Compound, System, Functional, Remark, "Change in apparent activation energy relative to the clean surface, both measured from the gas phase [eV]"
surface reaction N₂O_ads → NO_ads + N_ads on Mo(110) with 1.8 × 10¹⁴ cm⁻² of preadsorbed CH₂CHCHCH₂, cell cross-section 1.12 nm^2, r2SCAN+rVV10//rev-vdW-DF2, "the same calculation in rev-vdW-DF2 missed its lab check on clean surfaces' barriers; the layer has a lower arrangement that the search missed; the layer rearranges into a higher form than its reference, and a lower one may exist; the clean surface's value is doubtful", -0.02
the reaction Ni(CO)4* → Ni(CO)3* + CO* on Ni/Si-terminated NiSi(111) precovered with 2.6 N(CH3)2 per nm², 1.16 nm² cell, rev-vdW-DF2, "this method missed its lab check on clean surfaces' barriers; the layer rearranges into a higher form than its reference, and a lower one may exist; it binds differently on the clean surface; the clean surface's value is doubtful", 0.89
reaction Rh(hfac)(CO)₂* → Rh(hfac)(CO)* + CO* on Rh(211) precovered with 5.6 Al per nm², "1.78 nm² cell, hfac: hexafluoroacetylacetonate", r2SCAN+rVV10//rev-vdW-DF2, the same calculation in rev-vdW-DF2 missed its lab check on clean surfaces' barriers; the slab's lower magnetic state isn't used; it binds differently on the clean surface, -1.28
the reaction NbF5* → NbF4* + F* on Si-terminated NbSi2(10-12) precovered with 7.8 Cl per nm², 1.53 nm² cell, optB88-vdW//rev-vdW-DF2, the same calculation in rev-vdW-DF2 missed its lab check on clean surfaces' barriers; the layer has a lower arrangement that the search missed; the surface itself rearranges; counts from the reactant's rearranged layer; it binds differently on the clean surface, 0.70
the reaction Al(CH3CH(CH2)CH3)3* → Al(CH3CH(CH2)CH3)2* + CH3CH(CH2)CH3* on Al/Ni-terminated NiAl(110) precovered with 1.8 CH2CHCH2 per nm², 1.64 nm² cell, optB88-vdW//rev-vdW-DF2, "the same calculation in rev-vdW-DF2 missed its lab check on clean surfaces' barriers; the barrier may be too high, as the path starts above the reactants' lowest state; the saddle has no imaginary mode on a rigid slab; the layer rearranges into a higher form than its reference, and a lower one may exist; the clean surface's value is doubtful", 0.17
reaction SiH3N(CH3)2* → N(CH3)2* + SiH3* on Si-terminated MnP-type RhSi(011) (axes b < a < c) precovered with 3.8 N(CH3)2 per nm², cell cross-section 1.58 nm^2, RPBE//rev-vdW-DF2, "the layer rearranges into a higher form than its reference, and a lower one may exist; only an estimate, as no saddle converged; it binds differently on the clean surface", 1.88
the reaction Co(tmeda)Cl2* → Co(CH3N(CH2)CH2CH2N(CH3)CH3)Cl2* + H* on Si-terminated CoSi2(111) precovered with 16.1 Si per nm², "1.49 nm² cell, tmeda: tetramethylethylenediamine", r2SCAN+rVV10//rev-vdW-DF2, "the same calculation in rev-vdW-DF2 missed its lab check on clean surfaces' barriers; the clean surface was searched harder than the layer; only an estimate, as no saddle converged; a reactant or product has no intact minimum; it binds differently on the clean surface", 0.93
the reaction Cu(P(CH3)3)(acac)* → Cu(P(CH3)3)* + acac* on Al-terminated θ-CuAl2(001) precovered with 5.5 CH3 per nm², "1.83 nm² cell, acac: acetylacetonate", rev-vdW-DF2, "this method missed its lab check on clean surfaces' barriers; the surface itself rearranges; the layer rearranges into a higher form than its reference, and a lower one may exist; only an estimate, as no saddle converged; the clean surface's value is doubtful", 0.74
reaction Ru(acac)3* → Ru(acac)2* + acac* on Al-terminated RuAl(100) precovered with 22.3 Ru per nm², "1.61 nm² cell, acac: acetylacetonate", optB88-vdW//rev-vdW-DF2, "the same calculation in rev-vdW-DF2 missed its lab check on clean surfaces' barriers; the barrier may be too high, as the path starts above the reactants' lowest state; the search may have missed a lower arrangement of the layer; the clean surface's value is doubtful; only an estimate, as no saddle converged; it binds differently on the clean surface", -3.43
splitting of surface-bound CH₃OH into surface-bound CH₃O and H on the ruthenium (0001) surface already carrying 1.9 cyclopentadienyl ligands per square nanometer, cell cross-section 1.59 nm^2, optB88-vdW//rev-vdW-DF2, the same calculation in rev-vdW-DF2 missed its lab check on clean surfaces' barriers; the clean surface's cell may differ in width, -0.11
reaction Ti(CH3)2Cp2* → Ti(cyclo[CCHCHCHCH])(CH3)2(Cp)* + H* on Si-terminated C54-TiSi2(111) precovered with 8.8 Si per nm², cell cross-section 1.82 nm^2, optB88-vdW//rev-vdW-DF2, the same calculation in rev-vdW-DF2 missed its lab check on clean surfaces' barriers; the search may have missed a lower arrangement of the layer; the clean surface was searched harder than the layer, -0.25
elementary step Ir(CH₂CHCH₂)₃* + O* ⟶ Ir(CH₂CHCH₂)₂(CH₂CHCH)* + OH* on O-precovered Ir(211) at 7.7 O per nm², cell cross-section 1.82 nm^2, r2SCAN+rVV10//rev-vdW-DF2, "the same calculation in rev-vdW-DF2 missed its lab check on clean surfaces' barriers; a lower path, on which other bonds change too, may exist; it binds differently on the clean surface; the clean surface's cell may differ in width", 3.56
reaction SiH3SiH2* → SiH3* + SiH2* on Ni-terminated δ-Ni2Si(100) (axes b < a < c) precovered with 13.4 Si per nm², cell cross-section 1.05 nm^2, rev-vdW-DF2, this method missed its lab check on clean surfaces' barriers; the surface itself rearranges; the clean surface was searched harder than the layer; the clean surface's value is doubtful, 2.75
Al(CH₃)₃* → Al(CH₃)₂* + CH₃* step on a mixed Al/Sc-terminated Al₃Sc(111) slab carrying 3.0 co-adsorbed Cp per nm², cell cross-section 2.03 nm^2, optB88-vdW//rev-vdW-DF2, the same calculation in rev-vdW-DF2 missed its lab check on clean surfaces' barriers; the surface itself rearranges; may include a further rebuilding of the surface; it binds differently on the clean surface; the clean surface's cell may differ in width, 0.91
reaction Mo((CH3)3CN)2(N(CH3)2)2* → Mo((CH3)3CN)2(N(CH3)2)* + N(CH3)2* on Si-terminated tetragonal MoSi2(112) precovered with 2.4 N(CH3)2 per nm², cell cross-section 1.65 nm^2, r2SCAN+rVV10//rev-vdW-DF2, "the same calculation in rev-vdW-DF2 missed its lab check on clean surfaces' barriers; the surface itself rearranges; the layer rearranges into a higher form than its reference, and a lower one may exist; the clean surface was searched harder than the layer; it binds differently on the clean surface", 1.41
"TaBr₅* → TaBr₄* + Br* on H-precovered, Al-terminated Al₃Ta(110) (17.2 H/nm²)", cell cross-section 1.4 nm^2, optB88-vdW//rev-vdW-DF2, "the same calculation in rev-vdW-DF2 missed its lab check on clean surfaces' barriers; the saddle has no imaginary mode on a rigid slab; the surface itself rearranges; the layer rearranges into a higher form than its reference, and a lower one may exist; the search may have missed a lower arrangement of the layer; may include a further rebuilding of the surface; the saddle is mainly another motion than the bond's breaking; it binds differently on the clean surface", 1.01
the reaction Co(iPr-amd)2* + H* → Co(iPr-amd)* + HiPr-amd* on Co/Si-terminated CoSi(100) precovered with 10.2 H per nm², "1.56 nm² cell, HiPr-amd: N,N'-diisopropylacetamidine, iPr-amd: N,N'-diisopropylacetamidinate", RPBE//rev-vdW-DF2, "the barrier may be far too high, as the path may not begin at the reactant's lowest pose; close to its periodic image, so may depend on the cell's size; the clean surface was searched harder than the layer; the clean surface's cell may differ in width; it binds differently on the clean surface", 3.05
reaction Pt(CH3)3(Cp)* → Pt(CH3)2(Cp)* + CH3* on Si-terminated PtSi(011) (axes b < a < c) precovered with 5.7 Cl per nm², cell cross-section 1.58 nm^2, r2SCAN+rVV10//rev-vdW-DF2, the same calculation in rev-vdW-DF2 missed its lab check on clean surfaces' barriers; the surface itself rearranges; it binds differently on the clean surface, 1.22
Al(CH₃)₂Cl* → Al(CH₃)₂* + Cl* on the Al-terminated Al₃Ti(110) surface with 8.6 CH₃/nm² preadsorbed, cell cross-section 1.4 nm^2, rev-vdW-DF2, this method missed its lab check on clean surfaces' barriers; the layer has a lower arrangement that the search missed; the saddle has no imaginary mode on a rigid slab; the surface itself rearranges; the layer rearranges into a lower form than its reference; the layer is metastable; a reactant or product has no intact minimum; the clean surface's value is doubtful, 3.43
surface reaction SiH₄(a) → SiH₃(a) + H(a) on the Si termination of Mo₃Si(110) in the presence of 8.9 preadsorbed Si atoms per nm², cell cross-section 1.35 nm^2, RPBE//rev-vdW-DF2, it binds differently on the clean surface, 1.28
reaction Si2Cl6* → 2 SiCl3* on Si-terminated IrSi(011) (axes b < a < c) precovered with 7.6 Cl per nm², cell cross-section 1.57 nm^2, rev-vdW-DF2, "this method missed its lab check on clean surfaces' barriers; the layer rearranges into a higher form than its reference, and a lower one may exist; only an estimate, as no saddle converged; the clean surface's value is doubtful; it binds differently on the clean surface", 2.69